First-principles data

- BaCO3 (space group Ama2, No. 40), constrained to the SrCO3 lattice: DFT-r2SCAN (remark: doubtful: a control may not isolate what it is meant to, or may not be quite as described) computed bandgap 4.86 eV
- Ag2CaSnCl6 (space group R3, No. 146): PBE0 computed bandgap 5.08 eV
- orthorhombic tridymite (SiO2) (space group C2221, No. 20), +2% (100) biaxial strain, out-of-plane dimension fixed: DFT-r2SCAN computed bandgap 6.21 eV; vs experiment: unstrained SiO2 (amorphous, fused silica): band gap = 8.9 eV
- RhPt (space group P4/mmm, No. 123): DFT-HSE06 computed bandgap 0.00 eV